DFT results

zinc scandium oxide ZnSc<sub>2</sub>O<sub>4</sub> (Fd-3m), native Sc interstitial | r²SCAN with HSE06 band edges (remark: further charges may be stable) | N<sub>unpaired</sub> (q = +3): 0.00 | N<sub>unpaired</sub> (q = +2): 1 | N<sub>unpaired</sub> (q = +1): 0.00
Ag<sub>2</sub>CdSiTe<sub>2</sub>Se<sub>2</sub> (C2), Si vacancy | r²SCAN+rVV10 with HSE06 band edges | N<sub>unpaired</sub> (q = +2): 0.00 | N<sub>unpaired</sub> (q = 0): 0.00 | N<sub>unpaired</sub> (q = -1): 1
Ta2Pd3Se8 (Pbam), Ti on Ta's site | r²SCAN with HSE06 band edges | N<sub>unpaired</sub> (q = 0): 1 | N<sub>unpaired</sub> (q = -1): 0.00
strontium lutetium oxide SrLu<sub>2</sub>O<sub>4</sub> (Pnma), La incorporated on the Sr sublattice | r²SCAN with HSE06 band edges (remark: further charges may be stable) | N<sub>unpaired</sub> (q = +1): 0.00 | N<sub>unpaired</sub> (q = 0): 1
brannerite-type CdV<sub>2</sub>O<sub>6</sub> (C2/m), Cd vacancy | r²SCAN with HSE06 band edges | N<sub>unpaired</sub> (q = +4): 0.00 | N<sub>unpaired</sub> (q = +3): 1 | N<sub>unpaired</sub> (q = +2): 2 | N<sub>unpaired</sub> (q = -2): 0.00
zinc indium gallium oxide ZnInGaO<sub>4</sub> (R3m), Ag interstitial defect | r²SCAN with HSE06 band edges | N<sub>unpaired</sub> (q = +3): 2 | N<sub>unpaired</sub> (q = +2): 1 | N<sub>unpaired</sub> (q = +1): 0.00
zinc-blende GaSb (F-43m), O on Sb's site | r²SCAN+rVV10 with HSE06 band edges | N<sub>unpaired</sub> (q = -1): 0.00 | N<sub>unpaired</sub> (q = -2): 1 | N<sub>unpaired</sub> (q = -3): 0.00
copper zinc tin sulfide Cu<sub>2</sub>ZnSnS<sub>4</sub> (I-42m), Ni incorporated on the Sn sublattice | r²SCAN with HSE06 band edges | N<sub>unpaired</sub> (q = -1): 3
monoclinic double perovskite Sr<sub>2</sub>InNbO<sub>6</sub>, Cr incorporated on the Nb sublattice | r²SCAN with HSE06 band edges (remark: further charges may be stable) | N<sub>unpaired</sub> (q = +1): 0.00 | N<sub>unpaired</sub> (q = 0): 1 | N<sub>unpaired</sub> (q = -1): 2 | N<sub>unpaired</sub> (q = -2): 3
clinopyroxene CaZnGe<sub>2</sub>O<sub>6</sub>, vanadium incorporated on the Zn sublattice | r²SCAN with HSE06 band edges (remark: further charges may be stable) | N<sub>unpaired</sub> (q = +3): 0.00 | N<sub>unpaired</sub> (q = +2): 1 | N<sub>unpaired</sub> (q = +1): 2 | N<sub>unpaired</sub> (q = 0): 3
cadmium zinc telluride Cd<sub>3</sub>ZnTe<sub>4</sub> (I-42m), Ce incorporated on the Cd sublattice, on the 2a site, fractional coordinates 0, 0, 0 | r²SCAN+rVV10 with HSE06 band edges (remark: further charges may be stable) | N<sub>unpaired</sub> (q = +1): 1
α-Bi<sub>2</sub>O<sub>3</sub> (P2<sub>1</sub>/c), N incorporated on the O sublattice, 4e Wyckoff site, (x, y, z) = (0.28, 0.2, 0.21) | r²SCAN with HSE06 band edges | N<sub>unpaired</sub> (q = +3): 2 | N<sub>unpaired</sub> (q = +1): 0.00 | N<sub>unpaired</sub> (q = 0): 1 | N<sub>unpaired</sub> (q = -1): 0.00
olivine-type Ca<sub>2</sub>SiS<sub>4</sub>, native S interstitial | r²SCAN with HSE06 band edges | N<sub>unpaired</sub> (q = +2): 0.00 | N<sub>unpaired</sub> (q = +1): 1 | N<sub>unpaired</sub> (q = 0): 0.00 | N<sub>unpaired</sub> (q = -2): 0.00
roterbärite (BiCuPdSe<sub>3</sub>), Pd on the Cu site | r²SCAN with HSE06 band edges | N<sub>unpaired</sub> (q = +1): 2 | N<sub>unpaired</sub> (q = 0): 1 | N<sub>unpaired</sub> (q = -1): 0.00
baddeleyite-type TiO<sub>2</sub> (P2<sub>1</sub>/c), Ta incorporated on the Ti sublattice | r²SCAN with HSE06 band edges (remark: further charges may be stable) | N<sub>unpaired</sub> (q = +1): 0.00 | N<sub>unpaired</sub> (q = 0): 1
yttrium silver gallium sulfide YAg<sub>2</sub>GaS<sub>4</sub> (P1), Y vacancy, on the 1a site, fractional coordinates 0.86, 0.08, 0.44 | r²SCAN with HSE06 band edges (remark: further charges may be stable) | N<sub>unpaired</sub> (q = +1): 0.00 | N<sub>unpaired</sub> (q = 0): 1 | N<sub>unpaired</sub> (q = -3): 0.00